Simulation summary

With PET-OMat-S (machine-learned potential), we obtain for Ti4Ru3Ag (Pmmm) (remark: without LO-TO splitting) a maximum zone-center phonon frequency (no LO-TO splitting) of 299 1/cm.
Calculations on TaAu (Cmme) (P = 20 GPa) with MACE-MPA-0 (machine-learned potential) (remark: doubtful: it relaxed to a cell whose proportions differ from the given one's by over 8%) yield a volume of 16.3 A^3/atom.
With DFT-HSE06, we obtain for Mg2Cd3Te5 (R3m) (-2% (10-10) biaxial strain) a length of lattice vector c of 55.27 angstrom, a density of 5.004 g/cm^3, a mean distance to the closest neighbouring atom of 2.792 angstrom, a min. Te–1NN distance of 2.770 angstrom, a longest center-to-vertex distance in the Te coordination polyhedron of 2.830 angstrom and a strain perpendicular to the (10-10) plane of 1.952 %.
Calculations on Ba3GaO (Pm-3m) with OFR2 yield a calculated bandgap of 0.00 eV.
With DFT-PBEsol, we obtain for Al3AsSb2 (Imm2) (remark: doubtful) a static k value of 12.9.
With SCAN+rVV10, we obtain for Ba2CaSe3 (P-3m1) a direction-averaged hole mass m_h (harmonic mean) of 0.537 m0.
Calculations on VIrSb (F-43m) (P = 2.5 GPa) with DFT-HSE06 yield a calculated bandgap of 0.00 eV.
With DFT-HSE06, we obtain for GdInAl3 (I4mm) (remark: not the ground state) a calculated bandgap of 0.00 eV.
Calculations on BiNbO4 (Cmc21) (ε_[010] = +2.25%, uniaxial) with DFT-r2SCAN yield a minimum optical phonon frequency ω_min at the Γ point (imaginary modes negative) of -97.17 1/cm, an average electronic part of the relative permittivity of 5.835 and a static refractive index n(0) averaged over directions of 2.416.
With DFT-r2SCAN, we obtain for SnGe3Si6 (I-4m2) (ε_[110] = -3%, uniaxial) a ⟨ε_⊥⟩ of 0.856 %.
With PET-MAD-S 1.6 (machine-learned potential), we obtain for V2Pt3Ir3 (P-6m2) an elastic constant C44 of 128.8 GPa, a polycrystalline Poisson's ratio ν (Hill average) of 0.268, a polycrystalline P-wave velocity of 5.132 km s⁻¹, an aggregate shear-wave velocity V_S of 2.889 km s⁻¹ and a θ_D from the mean sound velocity of 395.4 K.
Calculations on ilmenite-type ZnSnO3 (+1.5% (0001) biaxial strain) with DFT-r2SCAN yield a static k value of 14.8.